Computed values

PBEsol run on L12 MnPt3 [Pm-3m], (111) surface, 9.1 Å film (remark: doubtful: it includes the strain energy of another functional's geometry) finished: surface formation energy = 2.14 J m-2
PBE run on monoclinic Ga₂Al₂P₃As (010) [Cm], thickness t = 5.9 Å finished: mean nearest-neighbour distance = 2.365 angstrom, film thickness measured between the outermost atomic centers = 4.489 angstrom, minimum atomic pair distance r_min = 2.316 angstrom
revPBE run on GeSiO4 [I41md], neutral Si-on-Ge antisite, 48-atom cell finished: calculated maximum gap around the Fermi energy = 3.121 eV, calculated energy of the lowest unoccupied state relative to the highest occupied state = 3.121 eV
LDA (VWN) run on trigonal SnSTe [P3m1], two-dimensional (2D) nanosheet, N = 2 layers finished: density of states within about 0.2 eV of the Fermi energy = 0.370 states/eV per atom
LDA run on monoclinic H₄FeMnO₄ [P2/m], gallium atom occupying a manganese lattice site (Ga_Mn), substitution level 1/4 (remark: not the ground state) finished: total spin moment m_s of the cell = 30.07 μ_B, largest local magnetic moment (spin contribution) = 4.517 μ_B
PBEsol run on rhombohedral AlGaO₃ [R32] finished: mass density = 5.246 g cm⁻³, mean nearest-neighbour distance = 1.898 angstrom, unit-cell parameter a = 4.896 angstrom, c = 13.24 angstrom, average distance d_avg from Al to the 6 nearest atoms = 1.929 angstrom
MACE-MPA-0 (machine-learned potential) run on tetragonal Ir₂ZnB₂ [I4/mmm] finished: heat of formation = -0.32 eV per atom
PBE0@PBE run on monoclinic MgSn₂O₃ (010) [P2₁/m], thickness t = 4.0 Å finished: calculated band-gap energy = 4.19 eV
PBEsol run on rhombohedral ordered Sn₀.₂₅Si₀.₂₅Ge₀.₅ [R3m] finished: density of states within about 0.4 eV of the Fermi energy = 0.090 states/eV per atom
PBEsol run on SnP, thin (100)-oriented layer, with a thickness of about 12 Å finished: unit-cell parameter a = 3.819 angstrom, unit cell dimension b = 5.915 angstrom, mean nearest-neighbour distance = 2.592 angstrom, vertical height h between the lowest and highest atoms = 9.395 angstrom
LDA run on trigonal In₂GaAsSb₂ (112̄0) [P3m1], thickness t = 6.7 Å finished: CBM depth below vacuum = 4.50 eV
PET-OMat-S+D3(BJ) (machine-learned potential) run on monoclinic ordered Sb₂Se₀.₅Te₂.₅ [C2/m] finished: volume per atom = 30.8 Å³/atom